Relaxed structures from a DFT study of Mg on Si's site at the Si core of the Frank partial of vacancy type in SiC (P63mc)

They can include metastable forms and reference structures, such as a clean host or a free molecule. Learned potentials proposed many of the starting structures, and made any amorphous part.

The defect in the dipole's cell (C360MgSi359), relaxed in r2SCAN:
720
Lattice="15.9459 -19.0004 0.0069 16.0182 19.0004 0.1043 0 0 12.3107" pbc="T T T"
C 15.934 -9.074 0.033
Si 19.471 -8.439 0.048
C 14.195 -6.486 0.05
C 21.253 -8.995 0.05
C 19.478 -6.552 0.068
Si 15.98 -5.931 0.066
Si 21.232 -5.875 0.072
C 16.029 -4.06 0.098
C 21.244 -4.013 0.09
C 10.71 -3.704 0.066
Si 17.791 -3.441 0.102
Si 22.981 -3.352 0.08
Si 12.549 -3.335 0.099
C 17.869 -1.566 0.136
C 23.092 -1.489 0.094
Si 16.129 -0.937 0.149
Si 21.338 -0.937 0.143
C 8.989 2.864 0.119
C 19.506 3.419 0.136
Si 21.262 3.98 0.125
Si 16.033 4.057 0.143
C 10.688 5.604 0.114
Si 7.115 5.746 0.067
C 21.281 5.842 0.097
C 16.011 5.929 0.117
Si 12.456 6.375 0.116
Si 17.77 6.572 0.109
C 7.126 7.654 0.065
C 12.467 8.253 0.096
C 17.769 8.462 0.089
Si 10.659 8.683 0.087
Si 15.991 9.078 0.09
C 10.663 10.566 0.066
C 12.691 -1.51 0.179
Si 10.981 -0.869 0.231
C 28.207 -0.397 0.154
C 16.13 0.929 0.179
C 21.369 0.912 0.209
Si 14.392 1.551 0.199
Si 19.578 1.553 0.176
C 14.296 3.41 0.156
Si 10.733 3.746 0.151
C 11.045 0.919 0.289
Si 9.223 1.025 0.397
Si 6.355 0.232 1.226
C 8 -3.314 1.408
Si 4.46 -2.305 1.423
C 4.497 -0.357 1.351
Si 0.806 0.316 1.446
C 25.368 0.408 1.41
C 16.783 -16.756 1.479
C 18.616 -14.201 1.525
C 13.231 -14.034 1.512
Si 15.031 -13.489 1.52
Si 20.404 -13.52 1.55
C 15.04 -11.569 1.547
C 9.727 -11.078 1.531
Si 13.285 -10.819 1.542
C 7.945 -8.378 1.506
Si 11.514 -8.142 1.543
C 6.167 -5.67 1.48
Si 7.971 -5.219 1.465
C 2.634 -2.904 1.452
Si 24.229 -1.132 1.547
Si 27.309 0.475 1.529
C 6.349 2.286 1.482
Si 2.662 2.876 1.475
C 20.4 -11.588 1.575
Si 18.606 -10.999 1.564
C 18.597 -9.098 1.581
C 13.265 -8.927 1.558
C 23.926 -8.746 1.601
Si 16.829 -8.459 1.578
Si 22.119 -8.309 1.596
C 16.843 -6.568 1.602
C 22.119 -6.441 1.608
C 11.52 -6.261 1.558
Si 18.608 -5.941 1.61
Si 13.339 -5.83 1.591
Si 23.872 -5.723 1.607
C 18.644 -4.066 1.635
C 13.397 -3.981 1.634
C 23.852 -3.907 1.609
Si 15.18 -3.418 1.643
Si 20.392 -3.409 1.635
Si 9.818 -3.008 1.608
Si 25.508 -2.988 1.596
C 29.138 -2.975 1.599
C 30.941 -0.316 1.576
C 27.375 2.521 1.586
Si 29.196 3.022 1.59
Si 8.037 3.307 1.632
Si 23.869 3.843 1.63
C 8.028 5.218 1.618
C 23.928 5.674 1.613
C 18.643 5.929 1.648
Si 25.752 6.033 1.626
Si 9.775 6.097 1.645
Si 20.416 6.507 1.636
C 9.797 7.981 1.628
Si 7.982 8.374 1.606
C 15.123 8.421 1.632
C 20.419 8.39 1.62
Si 23.992 8.736 1.617
Si 13.328 8.941 1.63
Si 18.656 9.077 1.623
C 13.32 10.84 1.61
C 18.644 10.974 1.608
Si 11.511 11.302 1.602
Si 22.202 11.422 1.605
Si 16.86 11.63 1.607
C 11.498 13.221 1.589
C 16.847 13.55 1.59
Si 13.233 14.078 1.596
Si 18.642 14.173 1.582
Si 14.991 16.743 1.576
C 15.275 -1.554 1.686
C 20.477 -1.543 1.674
Si 13.548 -0.915 1.715
Si 18.725 -0.94 1.679
C 13.57 0.926 1.746
C 18.729 0.928 1.71
Si 16.975 1.563 1.707
C 11.68 3.321 1.701
C 16.902 3.438 1.681
C 22.096 3.365 1.681
Si 13.409 3.99 1.689
Si 18.646 4.055 1.674
C 13.371 5.84 1.658
Si 15.124 6.536 1.652
C 9.951 -1.177 1.799
Si 11.829 1.507 1.802
Si 22.206 1.522 1.825
C 8.766 -0.067 2.045
C 7.285 -0.557 2.612
Si 7.182 -2.507 2.902
Si 3.573 0.304 2.927
Si 24.525 1.269 2.879
C 14.046 -16.695 3.024
Si 15.876 -16.102 3.025
Si 8.848 -7.841 3.045
C 8.834 -5.944 3.022
Si 5.315 -4.944 3.011
C 5.35 -3.002 2.972
C 1.736 -0.328 2.971
C 3.587 2.237 3.006
Si 5.403 2.908 3.03
C 15.912 -14.173 3.055
Si 17.711 -13.558 3.067
Si 12.383 -13.296 3.055
C 17.716 -11.638 3.096
C 12.381 -11.38 3.077
Si 15.941 -10.971 3.091
Si 21.263 -10.888 3.123
Si 10.637 -10.558 3.07
C 15.934 -9.074 3.11
C 21.252 -8.999 3.129
C 10.601 -8.669 3.077
Si 14.178 -8.365 3.104
Si 19.473 -8.438 3.126
Si 24.801 -8.046 3.144
C 14.195 -6.487 3.127
C 19.481 -6.548 3.146
C 24.805 -6.176 3.144
Si 15.981 -5.931 3.143
Si 21.237 -5.87 3.149
Si 10.662 -5.567 3.096
Si 26.528 -5.27 3.14
C 10.71 -3.704 3.144
Si 22.996 -3.324 3.138
C 26.499 -3.337 3.137
Si 28.183 -2.348 3.12
C 23.163 -1.415 3.119
C 28.093 -0.276 3.11
Si 29.989 0.346 3.103
C 24.702 3.092 3.117
Si 26.56 3.325 3.134
C 5.382 4.871 3.082
Si 7.116 5.745 3.145
C 7.126 7.653 3.142
C 10.666 10.561 3.144
C 21.305 10.851 3.145
C 15.978 10.975 3.149
Si 14.179 11.545 3.148
Si 19.539 11.588 3.143
C 14.157 13.477 3.135
C 19.533 13.506 3.124
Si 15.937 14.18 3.128
C 15.919 16.107 3.114
Si 17.738 16.747 3.096
C 16.029 -4.059 3.176
C 21.254 -3.999 3.165
Si 17.791 -3.439 3.178
Si 12.548 -3.334 3.177
C 17.868 -1.565 3.211
Si 16.129 -0.936 3.224
Si 21.362 -0.915 3.21
C 16.134 0.93 3.246
C 8.989 2.865 3.197
C 14.295 3.41 3.231
C 19.493 3.423 3.218
Si 10.733 3.745 3.228
Si 21.245 3.996 3.214
Si 16.032 4.056 3.217
C 26.598 5.252 3.151
C 10.688 5.604 3.192
C 16.01 5.928 3.193
C 21.274 5.855 3.181
Si 23.069 6.346 3.156
Si 12.457 6.373 3.193
Si 17.769 6.571 3.184
C 23.074 8.216 3.155
C 12.469 8.25 3.173
C 17.769 8.461 3.165
Si 10.661 8.68 3.164
Si 21.319 8.963 3.157
Si 15.992 9.076 3.167
C 12.691 -1.509 3.256
Si 10.98 -0.869 3.308
C 21.302 0.919 3.328
Si 14.393 1.551 3.27
Si 19.554 1.554 3.267
C 11.044 0.919 3.366
Si 9.223 1.025 3.474
Si 6.358 0.232 4.305
C 4.501 -0.357 4.43
Si 7.971 -5.219 4.543
C 8.001 -3.314 4.486
C 2.638 -2.905 4.53
Si 4.463 -2.305 4.501
Si 0.799 0.319 4.519
C 25.268 0.455 4.475
C 16.784 -16.756 4.559
C 18.616 -14.202 4.603
C 13.23 -14.038 4.59
Si 15.03 -13.491 4.599
Si 20.404 -13.52 4.628
C 15.039 -11.57 4.624
C 9.728 -11.093 4.603
Si 18.606 -10.999 4.642
Si 13.284 -10.822 4.62
C 13.265 -8.928 4.635
C 7.946 -8.378 4.583
Si 11.515 -8.14 4.62
C 11.52 -6.26 4.636
C 6.167 -5.671 4.557
Si 24.231 -1.111 4.637
C 30.907 -0.314 4.641
Si 27.209 0.524 4.597
C 6.349 2.286 4.56
Si 2.664 2.875 4.554
Si 14.984 16.746 4.648
C 20.4 -11.59 4.653
C 18.597 -9.098 4.659
C 23.925 -8.751 4.68
Si 16.829 -8.459 4.655
Si 22.119 -8.31 4.673
C 16.843 -6.568 4.679
C 22.119 -6.44 4.685
Si 18.609 -5.94 4.687
Si 13.339 -5.83 4.668
Si 23.868 -5.716 4.68
C 18.645 -4.064 4.71
C 13.397 -3.981 4.711
C 23.845 -3.893 4.678
Si 15.18 -3.418 4.719
Si 20.394 -3.407 4.709
Si 9.818 -3.008 4.686
Si 25.503 -2.981 4.677
C 29.122 -2.947 4.662
C 20.488 -1.544 4.738
Si 18.726 -0.939 4.75
C 27.366 2.52 4.666
Si 29.191 3.022 4.672
Si 8.037 3.307 4.71
Si 23.876 3.802 4.674
C 8.028 5.218 4.696
C 23.93 5.65 4.677
C 13.372 5.84 4.736
C 18.637 5.933 4.726
Si 25.754 6.007 4.694
Si 9.776 6.096 4.723
Si 15.125 6.535 4.729
Si 20.408 6.518 4.713
C 9.797 7.98 4.706
Si 7.982 8.371 4.684
C 15.124 8.419 4.71
C 20.415 8.397 4.698
Si 23.994 8.735 4.693
Si 13.329 8.937 4.708
Si 18.653 9.08 4.701
C 13.321 10.833 4.688
C 18.644 10.975 4.686
Si 11.514 11.295 4.683
Si 22.203 11.421 4.682
Si 16.86 11.63 4.685
C 11.501 13.211 4.673
C 16.85 13.548 4.667
Si 13.229 14.078 4.668
Si 18.644 14.172 4.659
C 15.273 -1.553 4.76
Si 13.547 -0.914 4.791
C 13.57 0.928 4.82
C 18.696 0.927 4.79
Si 16.957 1.563 4.785
C 11.68 3.321 4.779
C 16.892 3.438 4.759
C 22.088 3.364 4.755
Si 13.409 3.99 4.766
Si 18.634 4.059 4.751
C 9.952 -1.177 4.877
Si 11.829 1.508 4.878
Si 22.166 1.519 4.925
C 8.767 -0.067 5.123
C 7.287 -0.558 5.69
Si 7.183 -2.507 5.981
C 1.732 -0.328 6.042
Si 3.571 0.304 6.002
Si 24.471 1.272 5.963
C 14.037 -16.697 6.102
Si 15.87 -16.104 6.105
C 15.91 -14.175 6.134
Si 17.709 -13.56 6.145
Si 12.379 -13.299 6.134
Si 10.636 -10.561 6.143
Si 8.848 -7.842 6.122
C 8.834 -5.944 6.1
Si 5.315 -4.945 6.089
C 5.351 -3.002 6.05
C 28.045 -0.275 6.134
C 3.586 2.236 6.085
Si 5.402 2.907 6.108
C 17.715 -11.639 6.173
C 12.38 -11.382 6.154
Si 15.94 -10.972 6.169
Si 21.263 -10.888 6.2
C 15.934 -9.075 6.187
C 21.251 -8.999 6.207
C 10.601 -8.67 6.151
Si 14.177 -8.366 6.181
Si 19.472 -8.438 6.204
Si 24.8 -8.045 6.219
C 14.195 -6.487 6.204
C 19.479 -6.549 6.223
C 24.803 -6.176 6.215
Si 15.98 -5.931 6.22
Si 21.235 -5.871 6.225
Si 10.662 -5.567 6.174
Si 26.526 -5.27 6.219
C 21.249 -4.004 6.24
C 10.711 -3.704 6.221
Si 22.989 -3.324 6.215
C 26.492 -3.34 6.214
Si 28.17 -2.344 6.195
C 23.146 -1.421 6.195
Si 29.964 0.346 6.176
C 24.692 3.093 6.193
Si 26.546 3.318 6.219
C 5.381 4.871 6.16
C 26.595 5.248 6.228
Si 7.116 5.745 6.223
Si 23.067 6.345 6.219
C 7.126 7.653 6.221
C 23.073 8.216 6.227
C 17.769 8.463 6.244
Si 10.661 8.68 6.243
Si 21.319 8.963 6.234
Si 15.992 9.076 6.245
C 10.665 10.561 6.224
C 21.304 10.851 6.223
C 15.978 10.975 6.227
Si 14.178 11.545 6.222
Si 19.539 11.588 6.221
C 14.157 13.477 6.204
C 19.533 13.506 6.202
Si 15.936 14.18 6.202
C 15.917 16.106 6.183
Si 17.736 16.747 6.17
C 16.027 -4.06 6.252
Si 17.789 -3.441 6.253
Si 12.549 -3.334 6.255
C 17.862 -1.566 6.281
C 12.692 -1.509 6.334
Si 16.125 -0.935 6.299
Si 21.347 -0.92 6.283
C 16.121 0.93 6.325
Si 14.386 1.551 6.349
Si 19.516 1.555 6.339
C 8.989 2.864 6.275
C 14.292 3.41 6.31
C 19.481 3.425 6.291
Si 10.733 3.745 6.307
Si 21.23 4.01 6.277
Si 16.028 4.058 6.297
C 10.688 5.603 6.27
C 16.009 5.929 6.272
C 21.268 5.865 6.251
Si 12.457 6.373 6.271
Si 17.768 6.573 6.263
C 12.469 8.25 6.251
Si 10.981 -0.868 6.386
C 11.046 0.92 6.444
C 21.246 0.913 6.399
Si 9.225 1.025 6.552
Si 6.356 0.232 7.382
C 4.497 -0.357 7.507
C 16.777 -16.758 7.638
C 6.167 -5.671 7.635
Si 7.971 -5.219 7.621
C 8.001 -3.314 7.564
C 2.635 -2.904 7.607
Si 4.46 -2.305 7.579
Si 0.794 0.315 7.589
C 25.238 0.448 7.615
C 6.349 2.286 7.638
Si 2.658 2.874 7.633
C 18.614 -14.203 7.68
C 13.225 -14.04 7.669
Si 15.025 -13.493 7.678
Si 20.403 -13.52 7.706
C 15.038 -11.572 7.702
C 20.4 -11.589 7.731
C 9.726 -11.083 7.676
Si 18.605 -11 7.719
Si 13.284 -10.821 7.697
C 18.596 -9.099 7.736
C 13.265 -8.928 7.712
Si 16.828 -8.46 7.733
C 7.944 -8.379 7.66
Si 11.514 -8.142 7.697
C 11.52 -6.261 7.713
Si 13.339 -5.83 7.746
C 23.843 -3.905 7.748
C 29.129 -2.974 7.719
Si 24.202 -1.121 7.722
C 30.916 -0.318 7.701
Si 27.209 0.487 7.696
Si 23.859 3.833 7.727
C 23.923 5.67 7.746
C 16.847 13.55 7.744
Si 13.23 14.078 7.737
Si 18.642 14.173 7.737
Si 14.981 16.741 7.717
C 23.925 -8.747 7.759
Si 22.118 -8.31 7.75
C 16.841 -6.57 7.756
C 22.117 -6.442 7.762
Si 18.606 -5.943 7.765
Si 23.868 -5.721 7.753
C 18.638 -4.069 7.788
C 13.398 -3.981 7.789
Si 15.18 -3.418 7.797
Si 20.384 -3.416 7.782
Si 9.818 -3.008 7.764
Si 25.494 -2.978 7.754
C 15.276 -1.553 7.84
C 20.457 -1.556 7.8
Si 18.708 -0.94 7.821
C 27.355 2.511 7.751
Si 29.176 3.015 7.755
Si 8.037 3.307 7.788
C 16.89 3.439 7.839
C 22.067 3.391 7.811
Si 13.409 3.99 7.846
Si 18.633 4.06 7.829
C 8.028 5.217 7.774
C 13.372 5.84 7.815
C 18.639 5.933 7.806
Si 25.749 6.023 7.764
Si 9.776 6.096 7.801
Si 15.124 6.536 7.809
Si 20.411 6.515 7.793
C 9.797 7.98 7.784
Si 7.982 8.373 7.763
C 15.123 8.421 7.788
C 20.417 8.395 7.778
Si 23.992 8.733 7.768
Si 13.328 8.941 7.786
Si 18.654 9.079 7.78
C 13.32 10.839 7.766
C 18.644 10.975 7.764
Si 11.511 11.302 7.763
Si 22.203 11.421 7.76
Si 16.86 11.631 7.762
C 11.497 13.219 7.754
Si 13.549 -0.914 7.87
C 13.571 0.928 7.902
C 18.673 0.927 7.868
Si 22.101 1.546 7.942
Si 16.943 1.564 7.865
C 11.68 3.321 7.858
C 9.952 -1.177 7.954
Si 11.829 1.507 7.958
C 8.767 -0.067 8.2
C 7.285 -0.558 8.767
Si 24.284 1.366 8.938
C 5.349 -3.002 9.128
Si 7.182 -2.507 9.058
C 28.142 -0.395 9.086
C 1.724 -0.329 9.119
Si 3.566 0.303 9.08
Si 15.854 -16.111 9.185
C 15.905 -14.179 9.211
Si 17.706 -13.562 9.223
Si 12.374 -13.293 9.21
C 12.381 -11.377 9.232
Si 15.94 -10.972 9.246
Si 10.635 -10.561 9.22
C 10.6 -8.67 9.23
Si 8.847 -7.842 9.199
C 8.834 -5.945 9.177
Si 5.314 -4.944 9.167
Si 28.192 -2.321 9.241
C 23.074 -1.48 9.233
Si 29.943 0.31 9.234
C 3.585 2.235 9.161
Si 5.401 2.907 9.185
C 24.678 3.132 9.241
C 5.381 4.871 9.238
Si 17.731 16.747 9.248
C 17.714 -11.641 9.251
Si 21.263 -10.886 9.279
C 15.934 -9.075 9.265
C 21.252 -8.995 9.286
Si 14.177 -8.365 9.258
Si 19.471 -8.44 9.281
Si 24.8 -8.037 9.3
C 19.477 -6.552 9.301
C 14.194 -6.487 9.282
C 24.802 -6.163 9.297
Si 15.98 -5.931 9.298
Si 21.231 -5.876 9.303
Si 10.662 -5.568 9.252
Si 26.522 -5.249 9.3
C 16.028 -4.06 9.331
C 21.239 -4.013 9.317
C 10.711 -3.704 9.299
Si 17.79 -3.441 9.334
Si 12.549 -3.334 9.332
Si 22.973 -3.344 9.276
C 26.489 -3.307 9.294
Si 21.306 -0.938 9.333
C 30.033 2.291 9.288
Si 26.527 3.355 9.286
C 26.585 5.278 9.292
C 10.688 5.604 9.348
Si 7.115 5.745 9.3
C 21.273 5.855 9.337
Si 23.071 6.34 9.301
Si 12.456 6.375 9.349
Si 17.769 6.573 9.343
C 7.126 7.654 9.299
C 23.075 8.212 9.308
C 12.467 8.253 9.329
C 17.769 8.463 9.323
Si 10.659 8.683 9.32
Si 21.32 8.962 9.313
Si 15.991 9.078 9.323
C 10.663 10.565 9.302
C 21.305 10.85 9.302
C 15.976 10.978 9.305
Si 14.177 11.552 9.302
Si 19.539 11.588 9.299
C 14.154 13.486 9.284
C 19.532 13.506 9.28
Si 15.933 14.183 9.28
C 15.913 16.108 9.26
C 17.866 -1.566 9.366
C 12.693 -1.509 9.412
Si 16.127 -0.935 9.382
C 16.126 0.93 9.413
C 21.223 0.902 9.436
Si 14.389 1.551 9.432
Si 19.504 1.552 9.409
C 8.989 2.864 9.353
C 14.294 3.41 9.39
C 19.487 3.423 9.371
Si 10.733 3.745 9.385
Si 21.241 3.998 9.355
Si 16.03 4.057 9.377
C 16.01 5.929 9.351
Si 10.981 -0.869 9.464
C 11.046 0.919 9.523
Si 9.224 1.025 9.63
Si 6.355 0.232 10.459
C 8 -3.314 10.641
C 4.496 -0.357 10.584
C 16.777 -16.76 10.713
C 13.229 -14.027 10.746
C 7.945 -8.379 10.738
C 6.167 -5.671 10.713
Si 7.971 -5.219 10.698
C 2.633 -2.904 10.684
Si 4.459 -2.305 10.656
Si 0.785 0.314 10.669
C 24.004 0.76 10.747
C 6.349 2.286 10.715
Si 2.658 2.873 10.709
C 18.614 -14.203 10.757
Si 15.026 -13.489 10.754
Si 20.402 -13.521 10.783
C 15.04 -11.568 10.78
C 20.399 -11.589 10.808
C 9.725 -11.085 10.758
Si 18.604 -11.001 10.796
Si 13.285 -10.818 10.773
C 18.596 -9.1 10.814
C 13.265 -8.926 10.79
C 23.926 -8.746 10.835
Si 16.828 -8.46 10.81
Si 22.122 -8.301 10.828
Si 11.514 -8.142 10.775
C 16.841 -6.569 10.834
C 22.126 -6.426 10.84
C 11.52 -6.261 10.791
Si 18.607 -5.942 10.843
Si 13.339 -5.83 10.824
Si 23.88 -5.686 10.833
C 23.86 -3.843 10.832
Si 9.818 -3.008 10.841
Si 25.511 -2.876 10.828
C 29.123 -2.943 10.81
Si 23.964 -1.082 10.809
C 30.904 -0.322 10.787
Mg 27.32 0.507 10.783
C 27.292 2.685 10.838
Si 29.148 3.024 10.831
Si 23.875 3.811 10.809
C 23.927 5.652 10.837
Si 25.75 6.021 10.844
Si 7.981 8.374 10.839
Si 23.993 8.734 10.848
C 13.319 10.84 10.843
C 18.644 10.975 10.841
Si 11.512 11.305 10.837
Si 22.202 11.421 10.838
Si 16.86 11.632 10.84
C 11.5 13.222 10.826
C 16.846 13.551 10.822
Si 13.227 14.095 10.82
Si 18.641 14.173 10.814
Si 14.979 16.745 10.799
C 18.641 -4.067 10.867
C 13.398 -3.981 10.867
Si 15.181 -3.418 10.876
Si 20.391 -3.415 10.866
C 15.276 -1.554 10.92
C 20.477 -1.549 10.898
Si 13.549 -0.915 10.949
Si 18.72 -0.942 10.91
Si 22.142 1.47 10.929
Si 8.037 3.307 10.865
C 11.68 3.321 10.935
C 22.106 3.322 10.886
C 16.898 3.438 10.919
Si 13.409 3.99 10.924
Si 18.641 4.057 10.909
C 8.028 5.218 10.852
C 13.371 5.841 10.892
C 18.642 5.931 10.885
Si 9.775 6.097 10.878
Si 15.124 6.537 10.886
Si 20.414 6.512 10.873
C 9.796 7.982 10.861
C 15.123 8.422 10.866
C 20.418 8.392 10.856
Si 13.328 8.942 10.864
Si 18.655 9.079 10.858
C 9.952 -1.178 11.032
C 13.57 0.927 10.982
C 18.702 0.925 10.958
Si 11.829 1.507 11.036
Si 16.96 1.562 10.951
C 8.766 -0.068 11.278
C 7.285 -0.558 11.844
Si 7.182 -2.507 12.135
Si 5.314 -4.944 12.244
C 5.349 -3.002 12.205
C 1.726 -0.328 12.198
Si 3.567 0.303 12.157
C 3.585 2.236 12.238
C 14.028 -16.708 12.254
Si 15.862 -16.109 12.255
C 15.909 -14.177 12.288
Si 17.708 -13.561 12.3
Si 12.381 -13.286 12.29
C 17.715 -11.639 12.329
C 12.381 -11.373 12.31
Si 15.941 -10.97 12.323
Si 10.635 -10.559 12.301
C 10.6 -8.669 12.308
Si 14.177 -8.365 12.336
Si 8.847 -7.842 12.277
C 8.834 -5.944 12.255
Si 10.662 -5.568 12.329
Si 24.687 1.377 12.312
Si 5.402 2.907 12.262
C 5.381 4.871 12.315
C 15.914 16.109 12.342
Si 17.733 16.748 12.326
Si 21.263 -10.886 12.354
Si 24.8 -8.036 12.372
C 24.803 -6.161 12.37
Si 26.526 -5.248 12.364
C 26.498 -3.303 12.36
Si 28.212 -2.323 12.378
Si 29.979 0.307 12.353
C 24.672 3.15 12.39
Si 26.569 3.39 12.379
C 26.585 5.293 12.405
Si 23.073 6.341 12.383
C 23.076 8.212 12.386
Si 21.321 8.962 12.391
C 21.305 10.85 12.379
C 15.977 10.978 12.382
Si 14.177 11.552 12.378
Si 19.539 11.588 12.377
C 14.154 13.487 12.363
C 19.532 13.507 12.357
Si 15.934 14.184 12.359
